First-principles data

Crystal & Symmetry & Case & Theory & Remark & Result \\
\hline
carbon & Fd-3m, #227 & nitrogen–sulfur complex (NC–SC), charge 0, spin 1/2, about Cs symmetry, nucleus: S with 3 C at 1.67 to 1.77 Å, part of the defect and with the most spin & r²SCAN on HSE06 geometries & this charge is never the stable one & quadrupole coupling eQVzz/h of ³³S 33.4 MHz; net spin on the atom (in its Voronoi cell) 0.249 electrons \\
diamond-cubic Ge & Fd-3m & S on Ge's site next to Si on Ge's site, at the measured lattice, charge +1, spin 1/2, about Cs symmetry, nucleus: S with 1 Si at 2.26 Å and 2 Ge at 2.45 Å, part of the defect, 2.97 Å from the atom with the most spin & r²SCAN on HSE06 geometries & - & quadrupole coupling eQVzz/h of ³³S 20.1 MHz; net spin on the atom (in its Voronoi cell) 0.110 electrons \\
diamond cubic silicon & Fd-3m, #227 & germanium–sulfur complex (GeSi–SSi), charge +1, spin 1/2, about C3v symmetry, nucleus: S with 3 Si at 2.34 Å, part of the defect, 2.87 Å from the atom with the most spin & HSE06 hybrid DFT & - & quadrupole coupling eQVzz/h of ³³S 15.3 MHz; field-gradient asymmetry η 0.00; net spin on the atom (in its Voronoi cell) 0.056 electrons; net s spin on the atom (in its PAW sphere) 0.034 electrons; net p spin on the atom (in its PAW sphere) 0.001 electrons; net d spin on the atom (in its PAW sphere) 0.002 electrons \\
w-aluminum nitride & - & hafnium–sulfur complex (HfAl–SN), charge +1, spin 1/2, about Cs symmetry, nucleus: S with 3 Al at 2.21 Å and 1 Hf at 2.41 Å, part of the defect, 2.41 Å from the atom with the most spin & HSE06 hybrid DFT & - & quadrupole coupling eQVzz/h of ³³S 1.99 MHz; field-gradient asymmetry η 0.21; net spin on the atom (in its Voronoi cell) 0.079 electrons; net s spin on the atom (in its PAW sphere) -0.003 electrons; net p spin on the atom (in its PAW sphere) -0.011 electrons; net d spin on the atom (in its PAW sphere) 0.024 electrons \\